Calculated properties

We ran GGA-PBEsol on SrCaSnPbTe4 in P2/m and found that its formation energy is -0.97 eV per atom. We ran r²SCAN on SnSi3O8 in C2 (+3% biaxial strain in the (001) plane) (remark: doubtful: the cell's symmetry or starting geometry may have kept it from a lower structure) and found that its theoretical minimum direct band gap is 4.276 eV. When cotunnite-type MgH2 is calculated with TPSSh, the theoretical minimum direct band gap is 4.450 eV. We ran GLLB-SC on BeAsP in Pna2_1 and found that its directionally averaged hole effective mass (harmonic mean) is 0.580 m_e. When W3VS6Se2 in P3m1 is calculated with HSE03, the magnetization M is 0.08 μB/atom. We ran SOGGA on Hf3Ta2WN6 in P3m1 and found that its average volume per atom is 10.7 A^3/atom. We ran BEEF-vdW on Hf2ZrSnS8 in C2/m and found that its theoretical bandgap energy is 0.39 eV. We ran MACE-MPA-0 (machine-learned potential) on Co2Cu in P-3m1 (remark: without LO-TO splitting) and found that its top zone-centre optical mode is 246 cm-1.